Relaxed structures from a DFT study of these cases:
- dimethylbis(methylcyclopentadienyl)hafnium adsorbed on a full inhibitor layer of butanethiol (bound by BuSH → C4H9S* + ½ H2; 6.1 per nm²) on bare Cu(111)
- the reaction Hf(MeCp)2Me2 → Hf(MeCp)2Me* + Me* (Hf(MeCp)2Me2 = dimethylbis(methylcyclopentadienyl)hafnium) at a full inhibitor layer of butanethiol (bound by BuSH → C4H9S* + ½ H2; 6.1 per nm²) on bare Cu(111)
- the reaction Hf(MeCp)2Me2 → C14H19Hf* + H* (by C-H scission; Hf(MeCp)2Me2 = dimethylbis(methylcyclopentadienyl)hafnium) at a full inhibitor layer of butanethiol (bound by BuSH → C4H9S* + ½ H2; 6.1 per nm²) on bare Cu(111)
- the reaction [C4H9S]* + Hf(MeCp)2Me2 → Me* + [C4H9S]Hf(MeCp)2Me (Hf(MeCp)2Me2 = dimethylbis(methylcyclopentadienyl)hafnium) at a full inhibitor layer of butanethiol (bound by BuSH → C4H9S* + ½ H2; 6.1 per nm²) on bare Cu(111)
- dimethylbis(methylcyclopentadienyl)hafnium adsorbed on a full inhibitor layer of butanethiol (bound by BuSH → C4H9S* + ½ H2; 6.1 per nm²), less one molecule per cell, on bare Cu(111)
- the reaction Hf(MeCp)2Me2 → C14H19Hf* + H* (by C-H scission; Hf(MeCp)2Me2 = dimethylbis(methylcyclopentadienyl)hafnium) at a full inhibitor layer of butanethiol (bound by BuSH → C4H9S* + ½ H2; 6.1 per nm²), less one molecule per cell, on bare Cu(111)
- the reaction Hf(MeCp)2Me2 → Hf(MeCp)2Me* + Me* (Hf(MeCp)2Me2 = dimethylbis(methylcyclopentadienyl)hafnium) at a full inhibitor layer of butanethiol (bound by BuSH → C4H9S* + ½ H2; 6.1 per nm²), less one molecule per cell, on bare Cu(111)
- the reaction [C4H9S]* + Hf(MeCp)2Me2 → Me* + [C4H9S]Hf(MeCp)2Me (Hf(MeCp)2Me2 = dimethylbis(methylcyclopentadienyl)hafnium) at a full inhibitor layer of butanethiol (bound by BuSH → C4H9S* + ½ H2; 6.1 per nm²), less one molecule per cell, on bare Cu(111)

They can include metastable forms and reference structures, such as a clean host or a free molecule. Learned potentials proposed many of the starting structures, and made any amorphous part.

A slab (C50Cu108H101HfS9), relaxed in r2SCAN+rVV10 with the first 54 atoms held:
269
Lattice="13.0813 0 0 -6.5407 11.3288 0 0 0 32.5" pbc="T T F"
Cu 2.907 0 6
Cu 7.267 0 6
Cu 11.628 0 6
Cu 0.727 1.259 6
Cu 5.087 1.259 6
Cu 9.448 1.259 6
Cu -1.454 2.518 6
Cu 2.907 2.518 6
Cu 7.267 2.518 6
Cu 0.727 3.776 6
Cu 5.087 3.776 6
Cu 9.448 3.776 6
Cu -1.454 5.035 6
Cu 2.907 5.035 6
Cu 7.267 5.035 6
Cu -3.634 6.294 6
Cu 0.727 6.294 6
Cu 5.087 6.294 6
Cu -1.454 7.553 6
Cu 2.907 7.553 6
Cu 7.267 7.553 6
Cu -3.634 8.811 6
Cu 0.727 8.811 6
Cu 5.087 8.811 6
Cu -5.814 10.07 6
Cu -1.453 10.07 6
Cu 2.907 10.07 6
Cu 1.454 0 8.056
Cu 5.814 0 8.056
Cu 10.174 0 8.056
Cu -0.727 1.259 8.056
Cu 3.634 1.259 8.056
Cu 7.994 1.259 8.056
Cu 1.454 2.518 8.056
Cu 5.814 2.518 8.056
Cu 10.174 2.518 8.056
Cu -0.727 3.776 8.056
Cu 3.634 3.776 8.056
Cu 7.994 3.776 8.056
Cu -2.907 5.035 8.056
Cu 1.454 5.035 8.056
Cu 5.814 5.035 8.056
Cu -0.727 6.294 8.056
Cu 3.634 6.294 8.056
Cu 7.994 6.294 8.056
Cu -2.907 7.553 8.056
Cu 1.454 7.553 8.056
Cu 5.814 7.553 8.056
Cu -5.087 8.811 8.056
Cu -0.727 8.811 8.056
Cu 3.634 8.811 8.056
Cu -2.907 10.07 8.056
Cu 1.454 10.07 8.056
Cu 5.814 10.07 8.056
Cu 2.165 1.25 10.135
Cu 6.526 1.25 10.135
Cu 10.888 1.25 10.132
Cu -0.004 2.517 10.094
Cu 4.356 2.516 10.094
Cu 8.717 2.517 10.093
Cu 2.18 3.757 10.095
Cu 6.539 3.757 10.093
Cu 10.899 3.758 10.094
Cu -0.012 5.026 10.132
Cu 4.347 5.027 10.129
Cu 8.707 5.026 10.135
Cu -2.185 6.293 10.093
Cu 2.176 6.293 10.092
Cu 6.537 6.294 10.09
Cu -0.001 7.534 10.097
Cu 4.357 7.536 10.093
Cu 8.721 7.534 10.095
Cu -2.194 8.802 10.133
Cu 2.164 8.804 10.136
Cu 6.527 8.803 10.133
Cu -4.364 10.069 10.094
Cu -0.004 10.069 10.094
Cu 4.355 10.07 10.095
Cu -2.182 11.311 10.095
Cu 2.179 11.31 10.095
Cu 6.539 11.31 10.095
Cu 5.092 1.254 12.15
Cu 9.456 1.254 12.145
Cu -1.444 2.559 12.148
Cu 2.916 2.557 12.15
Cu 7.276 2.559 12.146
Cu 0.737 3.723 12.145
Cu 5.097 3.722 12.141
Cu 9.454 3.724 12.146
Cu -1.443 5.028 12.143
Cu 2.916 5.029 12.143
Cu 7.271 5.03 12.143
Cu -3.626 6.332 12.149
Cu 0.736 6.333 12.15
Cu 5.096 6.339 12.139
Cu -1.446 7.496 12.144
Cu 2.912 7.499 12.143
Cu 7.277 7.499 12.143
Cu -3.626 8.805 12.149
Cu 5.095 8.808 12.147
Cu -5.806 10.112 12.147
Cu -1.446 10.114 12.146
Cu -3.627 11.276 12.145
Cu 0.734 11.276 12.146
Cu 5.095 11.276 12.146
Cu 0.73 1.254 12.15
Cu 0.727 8.806 12.153
Cu 2.913 10.11 12.152
S 3.568 1.25 13.922
S 7.943 1.252 13.914
S 12.284 1.251 13.923
S 1.41 5.024 13.918
S 5.738 5.032 13.909
S 10.135 5.024 13.915
S -0.82 8.804 13.92
S 3.579 8.798 13.914
S 7.931 8.804 13.915
H 5.365 2.146 15.249
H -1.149 4.139 15.25
H 7.55 4.139 15.222
H 7.566 5.91 15.208
H 1 0.367 15.26
H 5.369 0.376 15.26
H 9.728 0.359 15.259
H 1.001 2.138 15.255
H 9.734 2.13 15.26
H 3.201 4.143 15.264
C 6.926 5.03 15.326
H -1.152 5.91 15.252
H 3.2 5.913 15.258
H -3.371 7.926 15.278
H 0.979 7.921 15.258
H 5.366 7.938 15.279
H -3.379 9.697 15.277
H 0.975 9.692 15.257
H 5.343 9.708 15.274
C 9.097 1.246 15.361
C 0.367 1.253 15.362
C 4.734 1.26 15.36
C -1.783 5.023 15.355
C 2.567 5.028 15.363
C -4.01 8.809 15.373
C 0.343 8.805 15.36
C 4.72 8.815 15.372
C 6.156 5.049 16.631
H 3.295 0.389 16.694
H 7.641 0.376 16.676
H 12.001 0.384 16.687
C 8.306 1.248 16.654
C -0.417 1.257 16.661
C 3.953 1.266 16.661
H -1.075 2.134 16.685
H 3.289 2.139 16.683
H 7.649 2.127 16.678
H 9.852 4.144 16.674
H 1.123 4.156 16.69
H 5.486 4.181 16.671
C -2.569 5.019 16.652
C 1.781 5.032 16.661
H -3.229 5.895 16.68
H 1.119 5.906 16.683
H 5.505 5.931 16.656
H -1.104 7.928 16.68
H 3.27 7.923 16.679
H 7.608 7.929 16.673
C -4.814 8.806 16.659
C -0.446 8.805 16.656
C 3.915 8.81 16.658
H -5.478 9.679 16.676
H -1.11 9.678 16.677
H 3.238 9.672 16.666
H 5.518 2.148 17.848
H -1.005 4.147 17.849
H 7.71 4.167 17.835
H 7.738 5.914 17.808
H 1.137 0.379 17.864
H 5.517 0.401 17.86
H 9.855 0.366 17.862
C 9.198 1.242 17.892
C 0.481 1.256 17.894
C 4.856 1.275 17.89
H 1.147 2.126 17.859
H 9.864 2.112 17.862
H 3.345 4.169 17.863
C -1.673 5.015 17.887
C 2.68 5.04 17.894
C 7.064 5.051 17.855
H -1.019 5.894 17.865
H 3.338 5.916 17.857
H -3.268 7.935 17.879
H 1.112 7.94 17.864
H 5.473 7.977 17.889
C -3.935 8.804 17.906
C 0.447 8.81 17.893
C 4.793 8.837 17.905
H -3.278 9.682 17.888
H 1.105 9.686 17.86
H 5.438 9.723 17.873
C 8.402 1.246 19.19
C -0.308 1.265 19.198
C 4.076 1.282 19.199
H 9.978 4.107 19.241
H 5.628 4.209 19.246
C -2.47 4.998 19.185
C 1.892 5.043 19.197
C 6.277 5.087 19.156
H 5.634 5.971 19.202
H 7.696 7.906 19.244
C -4.744 8.792 19.196
C -0.347 8.811 19.193
C 3.984 8.833 19.196
H 3.303 9.688 19.236
H 3.421 0.409 19.273
H 7.755 0.367 19.261
H 12.124 0.388 19.272
H 7.758 2.128 19.256
H -0.947 2.15 19.266
H 3.442 2.171 19.276
H 1.256 4.156 19.275
H -3.125 5.871 19.259
H 1.24 5.919 19.262
H -0.989 7.928 19.266
H 3.376 7.928 19.279
H -5.394 9.669 19.264
H -0.995 9.69 19.259
H 6.936 5.11 20.026
H 9.056 1.248 20.065
H 0.355 1.263 20.066
H 4.746 1.269 20.062
H -1.817 5.002 20.061
H 2.553 5.059 20.067
H -4.098 8.778 20.076
H 0.312 8.816 20.064
H 4.628 8.88 20.076
H 8.597 3.638 21.201
H 8.657 6.35 21.215
H 6.29 7.51 21.358
H 4.764 5.304 21.454
H 5.976 3.164 21.56
C 8.109 3.423 22.141
C 5.829 7.092 22.24
C 6.729 3.188 22.332
C 5.045 5.92 22.293
C 8.761 6.415 22.303
H -3.331 6.018 22.55
H 8.758 7.481 22.556
H 10.727 3.915 22.764
C 8.761 3.348 23.394
Hf 7.159 5.356 23.467
C 10.23 3.474 23.628
C 4.687 5.701 23.649
C 5.954 7.589 23.557
C 6.516 2.975 23.717
H 10.675 2.491 23.801
H 6.524 8.457 23.855
H 4.065 4.899 24.019
H 5.572 2.755 24.19
C 7.769 3.076 24.367
C 5.23 6.746 24.434
H 10.452 4.09 24.501
H 7.943 2.973 25.427
C 7.986 5.859 25.49
H 8.997 5.454 25.606
H 8.055 6.946 25.611
C 4.994 6.973 25.89
H 4.106 7.594 26.034
H 7.398 5.48 26.332
H 4.829 6.034 26.42
H 5.835 7.483 26.358

A slab (C50Cu108H101HfS9), relaxed in r2SCAN+rVV10 with the first 54 atoms held:
269
Lattice="13.0813 0 0 -6.5407 11.3288 0 0 0 32.5" pbc="T T F"
Cu 2.907 0 6
Cu 7.267 0 6
Cu 11.628 0 6
Cu 0.727 1.259 6
Cu 5.087 1.259 6
Cu 9.448 1.259 6
Cu -1.454 2.518 6
Cu 2.907 2.518 6
Cu 7.267 2.518 6
Cu 0.727 3.776 6
Cu 5.087 3.776 6
Cu 9.448 3.776 6
Cu -1.454 5.035 6
Cu 2.907 5.035 6
Cu 7.267 5.035 6
Cu -3.634 6.294 6
Cu 0.727 6.294 6
Cu 5.087 6.294 6
Cu -1.454 7.553 6
Cu 2.907 7.553 6
Cu 7.267 7.553 6
Cu -3.634 8.811 6
Cu 0.727 8.811 6
Cu 5.087 8.811 6
Cu -5.814 10.07 6
Cu -1.453 10.07 6
Cu 2.907 10.07 6
Cu 1.454 0 8.056
Cu 5.814 0 8.056
Cu 10.174 0 8.056
Cu -0.727 1.259 8.056
Cu 3.634 1.259 8.056
Cu 7.994 1.259 8.056
Cu 1.454 2.518 8.056
Cu 5.814 2.518 8.056
Cu 10.174 2.518 8.056
Cu -0.727 3.776 8.056
Cu 3.634 3.776 8.056
Cu 7.994 3.776 8.056
Cu -2.907 5.035 8.056
Cu 1.454 5.035 8.056
Cu 5.814 5.035 8.056
Cu -0.727 6.294 8.056
Cu 3.634 6.294 8.056
Cu 7.994 6.294 8.056
Cu -2.907 7.553 8.056
Cu 1.454 7.553 8.056
Cu 5.814 7.553 8.056
Cu -5.087 8.811 8.056
Cu -0.727 8.811 8.056
Cu 3.634 8.811 8.056
Cu -2.907 10.07 8.056
Cu 1.454 10.07 8.056
Cu 5.814 10.07 8.056
Cu 2.166 1.248 10.131
Cu 6.527 1.248 10.131
Cu 10.888 1.249 10.131
Cu -0.002 2.516 10.091
Cu 4.358 2.515 10.089
Cu 8.719 2.516 10.091
Cu 2.179 3.758 10.092
Cu 6.54 3.757 10.09
Cu 10.901 3.758 10.092
Cu -0.013 5.025 10.131
Cu 4.346 5.025 10.129
Cu 8.709 5.025 10.129
Cu -2.182 6.293 10.091
Cu 2.178 6.293 10.092
Cu 6.538 6.293 10.088
Cu -0.001 7.534 10.092
Cu 4.359 7.535 10.091
Cu 8.72 7.534 10.091
Cu -2.193 8.801 10.131
Cu 2.167 8.802 10.131
Cu 6.527 8.802 10.131
Cu -4.363 10.069 10.091
Cu -0.002 10.069 10.091
Cu 4.358 10.07 10.092
Cu -2.182 11.309 10.093
Cu 2.179 11.31 10.093
Cu 6.539 11.31 10.093
Cu 5.093 1.25 12.143
Cu 0.732 1.251 12.144
Cu 9.453 1.251 12.144
Cu -1.444 2.557 12.141
Cu 2.915 2.556 12.139
Cu 7.277 2.556 12.14
Cu 0.735 3.72 12.14
Cu 5.095 3.717 12.136
Cu 9.456 3.72 12.141
Cu -1.448 5.028 12.144
Cu 2.911 5.028 12.144
Cu 7.274 5.028 12.137
Cu -3.624 6.334 12.141
Cu 0.736 6.334 12.142
Cu 5.095 6.337 12.135
Cu -1.444 7.498 12.142
Cu 2.916 7.499 12.142
Cu 7.277 7.498 12.139
Cu -3.627 8.805 12.141
Cu 0.734 8.805 12.143
Cu 5.093 8.806 12.143
Cu -5.805 10.108 12.143
Cu -1.444 10.107 12.143
Cu 2.917 10.108 12.143
Cu -3.625 11.273 12.144
Cu 0.736 11.273 12.143
Cu 5.096 11.274 12.144
S 3.571 1.247 13.912
S 7.93 1.247 13.913
S 12.292 1.246 13.914
S 1.379 5.024 13.911
S 5.742 5.025 13.895
S 10.105 5.025 13.91
S -0.782 8.8 13.915
S 3.576 8.8 13.916
S 7.935 8.802 13.912
H 0.98 0.307 15.25
H 9.746 2.095 15.249
H 3.179 4.145 15.249
H 7.538 4.135 15.23
H -3.321 7.943 15.23
H 1.025 7.917 15.242
H 5.376 7.903 15.243
H 5.331 0.304 15.258
H 9.703 0.324 15.257
H 1.026 2.077 15.261
H 5.395 2.074 15.251
H -1.196 4.126 15.26
C 6.895 5.012 15.341
H -1.189 5.897 15.265
H 3.157 5.917 15.264
H 7.519 5.907 15.257
C -3.975 8.81 15.348
H -3.366 9.713 15.252
H 1.005 9.688 15.261
H 5.376 9.674 15.255
C 0.37 1.208 15.358
C 4.73 1.213 15.357
C 9.092 1.226 15.356
C -1.826 5.014 15.361
C 2.535 5.022 15.358
C 0.383 8.794 15.356
C 4.743 8.788 15.355
H 5.448 4.095 16.63
C 6.091 4.984 16.625
H 5.412 5.845 16.649
C -4.753 8.773 16.649
H 3.244 0.402 16.678
H 7.623 0.397 16.687
H 11.979 0.366 16.676
C -0.416 1.222 16.656
C 3.943 1.246 16.654
C 8.306 1.254 16.654
H -1.049 2.117 16.687
H 7.669 2.147 16.671
H 3.323 2.151 16.678
H 1.105 4.111 16.676
H 9.797 4.139 16.672
C -2.622 5.013 16.653
C 1.745 5.001 16.653
H -3.281 5.89 16.676
H 1.065 5.862 16.68
H -1.038 7.88 16.679
H 3.304 7.903 16.68
H 7.699 7.874 16.67
C -0.399 8.771 16.656
C 3.965 8.778 16.657
H -5.444 9.623 16.686
H -1.079 9.63 16.688
H 3.305 9.654 16.694
H 9.901 2.089 17.836
H 7.648 4.132 17.845
H 3.328 4.165 17.849
H 1.183 7.927 17.848
H 5.533 7.896 17.841
H -3.146 7.953 17.824
H 1.115 0.293 17.852
H 5.457 0.301 17.858
H 9.829 0.343 17.875
C 0.483 1.188 17.889
C 4.839 1.206 17.889
C 9.205 1.244 17.887
H 1.173 2.039 17.857
H 5.543 2.046 17.854
H -1.074 4.134 17.864
C -1.733 5.009 17.893
C 2.644 5.02 17.886
C 6.964 4.988 17.875
H -1.068 5.881 17.864
H 3.281 5.911 17.854
H 7.603 5.878 17.872
C -3.849 8.791 17.878
C 0.504 8.786 17.887
C 4.871 8.769 17.886
H 5.531 9.643 17.855
H -3.233 9.698 17.864
H 1.147 9.674 17.853
C -0.303 1.209 19.194
C 4.05 1.246 19.191
C 8.416 1.309 19.189
H 7.81 2.219 19.227
H 5.508 4.05 19.178
C 6.138 4.945 19.152
C -2.532 5.011 19.19
C 1.859 4.996 19.191
H 5.475 5.814 19.219
H 7.841 7.809 19.214
C -4.633 8.719 19.182
C -0.279 8.767 19.194
C 4.092 8.76 19.195
H 12.107 0.348 19.264
H 3.36 0.399 19.26
H 7.734 0.458 19.284
H -0.919 2.11 19.27
H 3.449 2.158 19.261
H 1.243 4.095 19.266
H 9.902 4.132 19.256
H -3.174 5.895 19.255
H 1.189 5.858 19.266
H -0.906 7.873 19.266
H 3.448 7.878 19.265
H -5.315 9.568 19.286
H -0.939 9.636 19.271
H 3.446 9.64 19.276
H 6.769 4.934 20.043
H -3.97 8.711 20.05
H 0.363 1.185 20.06
H 4.707 1.215 20.063
H 9.077 1.31 20.059
H -1.882 5.009 20.068
H 2.524 5.017 20.059
H 0.39 8.777 20.058
H 4.76 8.755 20.06
H 6.818 2.633 21.308
H 7.024 7.159 21.258
H 4.433 3.865 21.393
H 8.504 4.953 21.395
H 4.487 6.316 21.517
C 6.21 2.783 22.187
C 4.963 3.447 22.236
C 6.462 7.105 22.178
C 5.132 6.647 22.317
C 8.505 4.801 22.479
H 8.987 3.836 22.662
H 9.161 5.574 22.897
H -4.106 7.915 22.908
H 8.541 1.658 23.127
C 6.55 2.362 23.494
Hf 6.503 4.935 23.489
C 6.954 7.468 23.454
C 4.526 3.446 23.585
C 4.795 6.717 23.692
C 8.294 8.054 23.748
C 7.756 1.572 23.878
H -4.872 9.129 23.932
H 7.503 0.512 23.97
H 3.603 3.866 23.955
H 3.845 6.449 24.129
C 5.508 2.78 24.355
C 5.919 7.222 24.387
H -4.332 7.607 24.633
H 8.164 1.894 24.838
H 5.479 2.625 25.423
H 5.985 7.384 25.452
C 7.299 4.861 25.586
H 7.846 3.931 25.772
H 7.992 5.689 25.773
H 6.517 4.927 26.351

A slab (C50Cu108H101HfS9), relaxed in r2SCAN+rVV10 with the first 54 atoms held:
269
Lattice="13.0813 0 0 -6.5407 11.3288 0 0 0 32.5" pbc="T T F"
Cu 2.907 0 6
Cu 7.267 0 6
Cu 11.628 0 6
Cu 0.727 1.259 6
Cu 5.087 1.259 6
Cu 9.448 1.259 6
Cu -1.454 2.518 6
Cu 2.907 2.518 6
Cu 7.267 2.518 6
Cu 0.727 3.776 6
Cu 5.087 3.776 6
Cu 9.448 3.776 6
Cu -1.454 5.035 6
Cu 2.907 5.035 6
Cu 7.267 5.035 6
Cu -3.634 6.294 6
Cu 0.727 6.294 6
Cu 5.087 6.294 6
Cu -1.454 7.553 6
Cu 2.907 7.553 6
Cu 7.267 7.553 6
Cu -3.634 8.811 6
Cu 0.727 8.811 6
Cu 5.087 8.811 6
Cu -5.814 10.07 6
Cu -1.453 10.07 6
Cu 2.907 10.07 6
Cu 1.454 0 8.056
Cu 5.814 0 8.056
Cu 10.174 0 8.056
Cu -0.727 1.259 8.056
Cu 3.634 1.259 8.056
Cu 7.994 1.259 8.056
Cu 1.454 2.518 8.056
Cu 5.814 2.518 8.056
Cu 10.174 2.518 8.056
Cu -0.727 3.776 8.056
Cu 3.634 3.776 8.056
Cu 7.994 3.776 8.056
Cu -2.907 5.035 8.056
Cu 1.454 5.035 8.056
Cu 5.814 5.035 8.056
Cu -0.727 6.294 8.056
Cu 3.634 6.294 8.056
Cu 7.994 6.294 8.056
Cu -2.907 7.553 8.056
Cu 1.454 7.553 8.056
Cu 5.814 7.553 8.056
Cu -5.087 8.811 8.056
Cu -0.727 8.811 8.056
Cu 3.634 8.811 8.056
Cu -2.907 10.07 8.056
Cu 1.454 10.07 8.056
Cu 5.814 10.07 8.056
Cu 10.896 1.241 10.138
Cu 2.167 1.252 10.128
Cu 6.532 1.255 10.134
Cu -0.002 2.505 10.099
Cu 4.362 2.525 10.097
Cu 8.723 2.52 10.092
Cu 2.176 3.759 10.094
Cu 6.543 3.77 10.098
Cu 10.899 3.752 10.094
Cu -0.027 5.021 10.135
Cu 4.351 5.03 10.134
Cu -2.216 6.298 10.123
Cu 2.172 6.289 10.088
Cu 6.546 6.304 10.097
Cu -0.004 7.527 10.092
Cu 4.367 7.532 10.088
Cu 8.694 7.535 10.092
Cu -2.171 8.805 10.095
Cu 2.169 8.801 10.126
Cu 6.527 8.778 10.132
Cu -4.37 10.07 10.083
Cu 0.008 10.077 10.086
Cu 4.367 10.061 10.096
Cu -2.181 11.314 10.088
Cu 2.189 11.309 10.096
Cu 6.551 11.278 10.114
Cu 8.707 5.043 10.155
Cu -3.565 8.832 12.049
Cu 0.732 1.203 12.149
Cu 5.093 1.261 12.143
Cu 9.46 1.261 12.147
Cu 2.908 2.551 12.143
Cu 7.274 2.568 12.144
Cu 0.725 3.701 12.146
Cu 9.441 3.751 12.144
Cu -1.466 5.038 12.144
Cu 2.905 5.022 12.143
Cu 7.252 5.062 12.135
Cu 0.736 6.325 12.143
Cu 5.112 6.354 12.115
Cu -1.441 7.491 12.139
Cu 2.916 7.492 12.128
Cu 0.74 8.803 12.135
Cu 5.09 8.799 12.131
Cu -1.425 10.125 12.124
Cu 2.918 10.117 12.148
Cu -3.636 11.269 12.134
Cu 0.743 11.283 12.147
Cu -1.454 2.554 12.152
Cu 5.088 3.73 12.157
Cu 9.337 6.436 12.233
Cu 7.294 9.968 12.191
Cu 5.122 11.25 12.152
S 8.009 8.252 13.603
S 3.566 1.237 13.909
S 12.297 1.238 13.919
S 7.94 1.262 13.918
S 1.386 5.008 13.914
S 10.152 5.022 13.905
S 5.768 5.063 13.891
S -0.797 8.804 13.892
S 3.589 8.786 13.897
H -3.636 9.692 14.921
H -3.293 7.979 15.149
C -4.099 8.718 15.099
H 5.365 0.345 15.239
H 9.751 0.39 15.247
H 5.366 2.116 15.246
H 7.464 4.015 15.239
H 0.995 7.883 15.211
H 5.392 7.92 15.236
H 1.002 9.653 15.242
H 5.361 9.695 15.241
H 1.038 0.398 15.261
C 4.732 1.23 15.347
H 0.982 2.164 15.267
H 9.71 2.159 15.278
H -1.234 4.063 15.312
H 3.149 4.078 15.265
H -1.139 5.829 15.286
H 3.195 5.848 15.263
H 7.595 5.78 15.276
C 0.365 8.769 15.328
C 4.746 8.796 15.34
C 0.374 1.26 15.364
C 9.097 1.258 15.364
C 6.897 4.943 15.353
C -1.822 4.982 15.386
C 2.538 4.98 15.362
C -4.902 8.718 16.387
H 7.455 9.541 16.381
H 7.591 7.795 16.463
H 3.275 0.355 16.649
C 3.947 1.221 16.644
H 5.385 4.136 16.646
C 6.091 4.975 16.638
H -1.073 7.867 16.64
H 3.289 7.9 16.634
C -0.426 8.752 16.621
C 3.946 8.779 16.629
H -1.1 9.616 16.644
H 7.682 0.315 16.673
H 12.025 0.34 16.672
C -0.412 1.227 16.661
C 8.308 1.216 16.659
H -1.088 2.089 16.701
H 3.296 2.103 16.684
H 7.612 2.063 16.688
H 1.055 4.151 16.678
H 9.745 4.209 16.701
C -2.633 5.05 16.666
C 1.743 5.005 16.655
H 1.11 5.9 16.673
H 5.476 5.884 16.659
H -3.25 5.956 16.654
H 3.28 9.65 16.653
H -3.363 9.73 17.508
H -3.287 7.991 17.603
C -3.986 8.834 17.603
H 5.513 0.32 17.814
H 1.175 0.365 17.827
H -1.027 5.859 17.848
H 1.131 7.897 17.839
H 1.118 9.644 17.825
H 9.898 0.398 17.858
C 0.491 1.219 17.89
C 4.84 1.183 17.88
C 9.199 1.241 17.897
H 1.129 2.11 17.878
H 5.49 2.066 17.886
H 9.822 2.144 17.877
H 7.592 4.023 17.852
H -1.168 4.12 17.942
H 3.265 4.088 17.87
C 6.963 4.92 17.889
C -1.757 5.044 17.915
C 2.632 4.982 17.894
H 3.322 5.833 17.861
H 7.657 5.768 17.889
H 5.48 7.895 17.854
C 0.462 8.766 17.86
C 4.819 8.769 17.88
H 5.481 9.642 17.868
C -4.737 8.871 18.924
H 7.689 8 19.023
H -5.366 9.762 19.002
H 3.413 0.222 19.201
H 12.169 0.263 19.249
C 4.045 1.114 19.178
C -0.289 1.161 19.197
C 8.405 1.193 19.196
H 5.446 4.078 19.196
C 6.146 4.918 19.176
C 1.837 5.013 19.193
C -2.56 5.184 19.202
H -3.126 6.121 19.21
H -0.97 7.884 19.24
H 3.355 7.878 19.215
C -0.339 8.774 19.153
C 3.999 8.761 19.164
H -1.003 9.643 19.199
H 3.35 9.64 19.222
H 7.792 0.288 19.251
H -0.955 2.023 19.298
H 3.387 1.982 19.286
H 7.728 2.049 19.277
H 1.164 4.153 19.263
H 9.801 4.367 19.312
H 5.557 5.836 19.271
H 1.22 5.914 19.258
H -4.048 8.868 19.776
H 0.307 8.808 20.032
H 4.702 1.079 20.05
H 0.379 1.151 20.061
H 9.063 1.202 20.068
H 6.788 4.841 20.056
H 2.495 4.995 20.065
H -1.912 5.183 20.083
H 4.637 8.763 20.05
H 8.108 6.767 20.852
H 6.783 9.061 21.103
H -4.06 10.61 21.391
H -1.639 9.712 21.681
H 8.831 5.575 21.938
C 8.352 6.558 21.897
H 1.688 0.7 22.082
Cu -3.239 7.827 22.228
C 6.681 9.297 22.151
H 7.327 6.355 22.342
H -0.784 8.3 22.321
C -4.462 11.032 22.311
C -1.689 8.912 22.426
H 4.848 8.154 22.769
C -5.551 10.179 22.873
C 5.677 8.791 23.035
H -3.635 11.145 23.012
H -1.656 9.379 23.416
Hf 7.769 7.856 23.796
H -2.301 5.42 23.906
C 7.063 10.199 24.209
C 5.914 9.373 24.305
H 8.181 4.779 24.464
H -1.688 6.962 24.509
C -2.293 6.092 24.765
C 8.236 5.716 24.999
H -5.576 10.769 25.014
C -3.676 6.485 25.167
H 5.334 9.194 25.198
H -1.803 5.568 25.591
C 7.139 6.386 25.609
H 6.129 6.015 25.692
C -4.04 7.666 25.873
C 7.653 7.583 26.184
H -3.357 8.441 26.188
H 7.09 8.309 26.748
